Simulation summary

A B-for-P substitution in zincblende gallium(III) phosphide (q = -2) was studied in GGA-PBEsol, where its B–Ga interatomic distance (4 closest Ga neighbours) equals 2.07 angstrom and its k_stretch(B–Ga) for the 4 nearest Ga atoms equals 8.3 eV/Å².